fourfold-coordinated vacancy in Y2O3 at Δμ(O) = −4 eV by VASP (HSE06 single points, Freysoldt) (remark: Fermi level 2 eV below the conduction edge) -> formation energy 2.33 eV
threefold F beside Ti in polar HfO2 at Δμ(O) = −4 eV by VASP (HSE06 single points, Freysoldt) (remark: Fermi level 2 eV below the conduction edge) -> formation energy -1.19 eV
fourfold F beside Ge and Sr in ZrO2 at Δμ(O) = −1.7 eV by our DFT code (r2SCAN, Freysoldt) (remark: Fermi level 2 eV below the conduction edge) -> formation energy 1.42 eV